DFT results

According to DD-PBE0 on HSE06 geometries, substitutional Cr in diamond cubic Si (Fd-3m, No. 227) (charge 0, spin 1, about Td symmetry, nucleus: Cr with 4 Si at 2.44 to 2.45 Å, part of the defect and with the most spin) (remark: not checked against measurements; may be spin-contaminated) has an eQV_zz/h at the ⁵³Cr nucleus of 0.00 MHz.
At the DD-PBE0 on HSE06 geometries level, Cr on Si's site in beta-Si3N4 (P63/m) (charge -1, spin 3/2, about Cs symmetry, nucleus: Cr with 4 N at 1.89 to 1.91 Å, part of the defect and with the most spin) (remark: not checked against measurements; the sign means little, as η is near 1) shows an eQV_zz/h at the ⁵³Cr nucleus of 32.4 MHz.
At the r2SCAN on HSE06 geometries level, Cr on In's site in bixbyite In2O3 (Ia-3) (charge 0, spin 3/2, on the In site with 6 O at a mean 2.18 Å, about S6 symmetry, nucleus: Cr with 6 O at 2.05 Å, part of the defect and with the most spin) (remark: not checked against measurements) shows an eQV_zz/h at the ⁵³Cr nucleus of -5.60 MHz.
According to DFT-HSE06, Cr on the Ga site in wurtzite GaN (charge +1, spin 1, about C3v symmetry, nucleus: Cr with 4 N at 1.87 to 1.88 Å, part of the defect and with the most spin) (remark: not checked against measurements) has an eQV_zz/h at the ⁵³Cr nucleus of -0.81 MHz and a η of 0.00.